Simulation summary

Formula, System, Method, Remark, Ru 3d5/2 core-level binding energy relative to EF (calibrated against one experimental peak) [eV], ΔBE(Ru 3d5/2) vs. the substrate peak [eV], Initial-state contribution to the Ru 3d5/2 core-level shift relative to the substrate peak [eV], Final-state contribution to the Ru 3d5/2 core-level shift relative to the substrate peak [eV]
clean Ru(0001), "surface Ru atom (bonded to 9 Ru, and to C of the adsorbate; level with the adsorbate-free surface's top heavy atom) beside intact adsorbed benzaldehyde, coverage 0.99 per nm²", r2SCAN ΔSCF on r2SCAN+rVV10 geometries, "its lab check passed, but had no case like this", 279.68, -0.31, -0.27, -0.04